First-principles data

gas-phase reaction Si(NEtMe)(OMe)3 → Si(OMe)3 + NEtMe
functional: ωB97M(2)//PBE0-D3(BJ)
remark: not checked against measurements
bond strength as the dissociation enthalpy at T = 298 K: 432.2 kJ/mol

gas-phase reaction AlMe(NMe2)2 → AlMe(NMe2) + NMe2
functional: ωB97M-V//PBE0-D3(BJ)
remark: not checked against measurements
bond strength as the dissociation enthalpy at T = 298 K: 391.1 kJ/mol
Gibbs free energy change of the reaction at 298 K and 1 bar: 336 kJ/mol
Gibbs free energy change of the reaction at 500 K and 1 bar: 297 kJ/mol
Gibbs free energy change of the reaction at 700 K and 1 bar: 260 kJ/mol

gas-phase reaction YH3 → YH2 + H
functional: PBE0-D3(BJ)
remark: not checked against measurements
bond strength as the dissociation enthalpy at T = 298 K: 284.8 kJ/mol
reaction entropy change at 298 K, 1 bar: 106 J/(mol K)

gas-phase reaction ZrCl2(NH2)2 → ZrCl2(NH2) + NH2
functional: r2SCAN-D4//PBE0-D3(BJ)
remark: not checked against measurements
bond strength as the dissociation enthalpy at T = 298 K: 398.1 kJ/mol

gas-phase reaction In(CF3)Cl2 → InCl2 + CF3
functional: r2SCAN-D4//PBE0-D3(BJ)
remark: not checked against measurements
bond strength as the dissociation enthalpy at T = 298 K: 203.9 kJ/mol

gas-phase reaction Sb(iPr)Cl2 → SbCl2 + iPr
functional: PBE0-D3(BJ)
bond strength as the dissociation enthalpy at T = 298 K: 216.0 kJ/mol
reaction entropy change at 298 K, 1 bar: 188 J/(mol K)

gas-phase reaction InMe2(OiPr) → InMe(OiPr) + Me
functional: ωB97M-V//PBE0-D3(BJ)
remark: not checked against measurements
bond strength as the dissociation enthalpy at T = 298 K: 263.9 kJ/mol
Gibbs free energy change of the reaction at 298 K and 1 bar: 221 kJ/mol
Gibbs free energy change of the reaction at 500 K and 1 bar: 190 kJ/mol
Gibbs free energy change of the reaction at 700 K and 1 bar: 159 kJ/mol

gas-phase reaction LaCp2(NEt2) → LaCp2 + NEt2
functional: ωB97M(2)//PBE0-D3(BJ)
remark: not checked against measurements
bond strength as the dissociation enthalpy at T = 298 K: 344.7 kJ/mol

the gas-phase reaction CBr2 → CBr + Br
functional: CCSD(T)//PBE0-D3(BJ)
bond strength as the dissociation enthalpy at T = 298 K: 258.2 kJ/mol

gas-phase reaction Rh(MeCp)(C2H4)2 → Rh(MeCp)(C2H4) + C2H4
functional: ωB97M-V//PBE0-D3(BJ)
remark: not checked against measurements
bond strength as the dissociation enthalpy at T = 298 K: 156.1 kJ/mol
Gibbs free energy change of the reaction at 298 K and 1 bar: 107 kJ/mol
Gibbs free energy change of the reaction at 500 K and 1 bar: 72 kJ/mol
Gibbs free energy change of the reaction at 700 K and 1 bar: 39 kJ/mol

the gas-phase reaction Zr(NHtBu)(OMe)3 → Zr(OMe)3 + NHtBu
functional: ωB97M(2)//PBE0-D3(BJ)
remark: not checked against measurements
bond strength as the dissociation enthalpy at T = 298 K: 388.5 kJ/mol

gas-phase reaction Mn(triaz)2 → Mn(triaz) + triaz, triaz: 1,3-diisopropyltriazenido
functional: r2SCAN-D4//PBE0-D3(BJ)
remark: not checked against measurements
bond strength as the dissociation enthalpy at T = 298 K: 357.6 kJ/mol